## amorphous InGaO_x (In/Ga = 3/1), H atom (neighbours In at 1.87 Å (which has 4 O), In at 2.03 Å (5 O); nearest O at 2.46 and 2.52 Å) at interstitial H (charge -1; as H on metal; nearest metals In at 1.9 Å, In at 2.0 Å, Ga at 2.7 Å, In at 3.2 Å and In at 3.2 Å)
LAK on r²SCAN geometries results
remark: such values missed their lab check, which had only other elements; a learned potential made the glass; usually not the lowest form at this charge; includes a lasting rearrangement of the glass
²H C_Q: 0.041 MHz
EFG tensor asymmetry: 0.53

## monoclinic HfO2, complex of a Ta dopant on a Hf site and an Al dopant on a Hf site, charge -1, spin 1/2, about C1 symmetry, nucleus: Ta with 7 O at 2.02 to 2.23 Å, part of the defect and with the most spin
PBEsol on HSE06 geometries results
Voronoi atomic spin population ρ: 0.528 electrons

## cubic Al2Au (Fm-3m), S interstitial migration, host Au pushed off its site and replaced by S in the relaxed initial state
RPBE on rescaled r²SCAN geometries results
remark: not checked against measurements; the lowest interstitial has a host atom off its site, which may take a high barrier to reach; in the undisturbed crystal it would dissolve less, bind to vacancies more strongly and perhaps move faster
migration barrier for 3D diffusion without ZPE correction: 0.55 eV
migration energy Em for three-dimensional diffusion including r2SCAN ZPE: 0.56 eV

## protolysis of Al(CH3CH(CH3)O)(CH3)2 by N2H4 in the gas phase, giving Al(CH3CH(CH3)O)(NH2NH)(CH3) and CH4
ωB97X-D3(BJ) results
newly formed Al–N bond distance in product 1: 1.82 angstrom
MBO of the newly formed Al–N bond in product 1: 1.41
Hirshfeld charge of Al in the first product: 0.55 e
newly formed H–C bond distance in product 2: 1.10 angstrom
Mayer's bond order for the new hydrogen-carbon bond in the second-listed product: 1.00

## initially bare TiN(100), after 2.8 exchanges per nm² of N for 3 Cl, one impact of a neutral 25 eV Ar atom, incident along the normal, aimed at a point 0.1 Å from the highest Ti atom, on a line that passes 0.10 Å from Ti at the top and 0.09 Å from N 1.9 Å below the top, slab at 0 K, depths below the host's highest atom, negative above it
r²SCAN molecular dynamics results
remark: one trajectory, not a mean
distance between the projectile and the closest atom at time 1.2 fs: 4.25 angstrom
distance between the projectile and the closest atom at time 7.1 fs: 3.60 angstrom
distance between the projectile and the closest atom at time 13 fs: 2.95 angstrom
distance between the projectile and the closest atom at time 18.9 fs: 2.30 angstrom
distance between the projectile and the closest atom at time 26.2 fs: 1.62 angstrom
distance between the projectile and the closest atom at time 28.8 fs: 1.52 angstrom

## c-BN, N-on-B antisite defect, charge +1, spin 1/2, about C3v symmetry, nucleus: B with 4 N at 1.55 to 1.57 Å, 3.79 Å from the atom with the most spin, mean of 3 alike
HSE06 hybrid DFT results
remark: in a test radical the isotropic part was over 25% off the all-electron value
boron-11 hyperfine tensor eigenvalue closest to zero: 2.74 MHz
intermediate-magnitude principal value of the ¹¹B hyperfine tensor: 2.76 MHz
largest-magnitude principal value of the ¹¹B hyperfine tensor: 4.89 MHz
part of the ¹¹B hyperfine constant a_iso due to core-electron spin polarization: -0.38 MHz

## reaction Al(CH3)2Cl* → Al(CH3)2* + Cl* on Al-terminated RuAl(100) precovered with 1.9 chd per nm², 1.61 nm² cell, chd: 1,3-cyclohexadiene
harmonic transition-state theory on optB88-vdW//rev-vdW-DF2 results
remark: the same calculation in rev-vdW-DF2 missed its lab check on clean surfaces' barriers; may be too fast, as any rise to the separated fragments isn't counted
log10 of the forward rate coefficient in s⁻¹ at 200 °C: 7.3
log10 of the forward rate coefficient in s⁻¹ at 300 °C: 8.3
log10 of the forward rate coefficient in s⁻¹ at 400 °C: 9.0
log10 of the unblocked reaction probability per gas-surface encounter at 300 °C (no blocking by the layer): 0.0

## hydroxylated rutile SnO2(110), with 4.7 terminal OH and 4.7 bridging OH per nm², ordered monolayer of the silanetriol C4H12O3Si (O-H* + R-Si(OH)3 → O-Si(OH)2R* + H2O, R = butyl), molecular coverage 4.66 nm⁻², 2 per periodic cell
BEEF-vdW on rev-vdW-DF2 geometries results
remark: not checked against measurements; sensitive to the slab's thickness; the silanes aren't cross-linked; includes a rearrangement of the surface
per-molecule reaction energy ΔEr (from the uncoated surface and gaseous reactant, ΔEr < 0 favorable): -0.05 eV

## diamond cubic Si (Fd-3m), complex of a H interstitial and a substitutional Ag impurity, charge 0, spin 1, about C3v symmetry, nucleus: Si with 4 Si at 2.35 to 2.36 Å, 5.8 Å from the atom with the most spin, mean of 6 alike
PBEsol on HSE06 geometries results
remark: not fully relaxed
Voronoi atomic spin population ρ: 0.016 electrons

## amorphous In-Ga oxide (In:Ga = 2:1), O atom (bonded to 4 In; 3.53 Å from the defect) at interstitial H (charge +1; as a hydroxyl; nearest metals In at 2.5 Å, In at 2.7 Å, In at 2.7 Å, In at 2.8 Å and In at 2.9 Å)
r2SCAN meta-GGA results
remark: not checked against measurements; a learned potential made the glass; without the cell's charged background, about 0.2 eV higher per unit of positive charge; with the core hole its sign may differ
O 1s binding energy shift in the initial-state approximation, relative to the O mean in the pristine film: 0.30 eV
ΔEB(O 1s, initial state) with respect to the same site in the defect-free cell: 0.05 eV

## amorphous In-Ga-Zn oxide (In:Ga:Zn = 10:1:1), In atom (bonded to 5 O; 2.26 Å from the defect) at an O vacancy with one H 3.6 Å away (charge -1; as H on metal; the missing O was bonded to 3 In and 1 Zn; the metals nearest to the vacant site are In at 1.7 Å, In at 2.0 Å, In at 2.3 Å, In at 3.5 Å and In at 3.9 Å)
HSE06 on r²SCAN geometries results
remark: such values missed their lab check, which had only other elements; a learned potential made the glass; it may ionize in a larger cell; metals trap two of the electrons, and in HSE06 such forms are almost never as stable as charge +1
indium-115 quadrupolar coupling C_Q: 311 MHz

## amorphous In-Ga-Zn-O (In:Ga:Zn = 1:4:1), Zn atom (bonded to 4 O; 3.76 Å from the defect) at an O vacancy holding one H (charge -1; as H on metal; the missing O was bonded to 1 In, 1 Ga and 1 Zn; nearest metals Ga at 1.5 Å, In at 1.8 Å, Zn at 2.3 Å, In at 3.4 Å and Ga at 3.6 Å)
r2SCAN meta-GGA results
remark: such values missed their lab check; a learned potential made the glass; metals trap two of the electrons, and in HSE06 such forms are almost never as stable as charge +1; the sign means little, as η is near 1
nuclear quadrupole coupling constant C_Q of ⁶⁷Zn: 21.5 MHz
EFG tensor asymmetry: 0.93

## gaseous Ru(acac)2, name: bis(acetylacetonato)ruthenium
G0W0@ωB97X-D3(BJ)//ωB97X-D3(BJ) results
remark: not checked against measurements
vertical ionization energy from occupied level 31 (counted from the HOMO, degenerate levels as one): 23.8 eV
vertical ionization energy from occupied level 32 (counted from the HOMO, degenerate levels as one): 24.5 eV
vertical ionization energy from occupied level 33 (counted from the HOMO, degenerate levels as one): 31.3 eV

## cubic AlNi (Pm-3m), rhodium atoms randomly occupying nickel lattice sites, concentration 6% on the nickel sublattice, 2.8 per 100 sites overall
DFT (PBEsol) results
RMS atomic displacement from lattice sites: 0.03 angstrom
maximum principal strain relative to the perfect crystal at equal volume, in any cell, ±2 percentage points: 0.2 %

## unsupported 10-cation-layer slab model of the (11-20) surface of α-Ga2O3 (corundum, R-3c), indexed with a = 5.0 Å, b = 5.0 Å, c = 13.4 Å, no adsorbates
one-shot HSE06 on r²SCAN+rVV10 orbitals and geometries results
remark: not checked against measurements
E_surf (mean of both faces): 1.4 J/m2
relative energy referenced to the β (C2/m) bulk phase: 244.4 meV per cation
energy of the bulk phase the film was cut from, relative to β (C2/m): 72.4 meV per cation

## O vacancy near the interface between amorphous Al2O3 and monolayer MoS2, Al2O3 on top, 5.2 Å deep in the a-Al2O3 layer measured from interface 1, bonded to 3 Al
TASK results
remark: one site in one model; one charge is only metastable; not converged with the cell's size; a lower structure may be missing; the same calculation in HSE06 missed its lab check
Fermi level at the +2/0 charge-state crossover, relative to the monolayer MoS2 VBM: 3.18 eV